Calculated properties

With r²SCAN, we obtain for a Ti8C4O3(010) slab (C2/m, No. 12) (outermost layer Ti4C2O, subsurface Ti4C2O2) a work function of 3.3 eV. With r²SCAN, we obtain for a neutral Sr monovacancy in Zn8Ni4Sr (I4/mmm, No. 139) (in the strontium-rich limit) a unrelaxed formation energy of 2.44 eV and a change of net moment of 0.0 μB. Calculations on AuSeO3 (P-1, No. 2) with r2SCAN+rVV10 yield an exfoliation energy of 20.5 meV/Å², an exfoliation energy of 52 meV/atom and a layer ionisation energy of 5.03 eV. With r2SCAN+rVV10, we obtain for ThSe2Br2 (C2/m, No. 12) an energy above hull of 14 meV/atom, a cohesive energy of 4.55 eV/atom, a density of 5.66 g/cm³ and a formation energy with spin-orbit coupling of -1.602 eV/atom.